Simulation summary

gaseous Zn(OSiMe3)2, name: bis(trimethylsiloxo)zinc by binary-encounter-Bethe (BEB) theory on G0W0 levels//ωB97X-D3(BJ) (remark: not checked against measurements) → Maxwellian-averaged ionization rate coefficient at an electron temperature of 2 eV 5.4e-16 m³/s, Maxwellian-averaged ionization rate coefficient at an electron temperature of 3 eV 5.1e-15 m³/s, Maxwellian-averaged ionization rate coefficient at an electron temperature of 5 eV 3.7e-14 m³/s, Maxwellian-averaged ionization rate coefficient at an electron temperature of 10 eV 2.1e-13 m³/s
ZrPtGa [P-62m] by r²SCAN (remark: not checked against measurements; the lattice has imaginary phonons at 295 K in one or more functionals) → Ga s contribution to the projected density of states at the Fermi level 2 %, PDOS_Ga-p(EF)/ΣPDOS(EF) 17 %